First-principles data

[LAK on r2SCAN geometries] amorphous In-Zn oxide (In:Zn = 1:3), Zn atom (bonded to 4 O; 3.16 Å from the defect) at an O vacancy with one H 2.5 Å away (charge -1; as H on metal; the missing O was bonded to 1 In and 3 Zn; the metals nearest to the vacant site are Zn at 1.5 Å, Zn at 1.7 Å, In at 2.1 Å, Zn at 2.1 Å and Zn at 3.1 Å) (remark: such values missed their lab check; a learned potential made the glass; it may ionize in a larger cell; metals trap two of the electrons, and in HSE06 such forms are almost never as stable as charge +1; the sign means little, as η is near 1): quadrupole coupling C_Q of ⁶⁷Zn = 15.7 MHz
[r2SCAN+rVV10//rev-vdW-DF2] Ir(100) with adsorbed CCH2CC(O)O (remark: the same calculation in rev-vdW-DF2 missed its lab check): formation energy (against CH4(g), H2O(g) and H2(g)) = 4.42 eV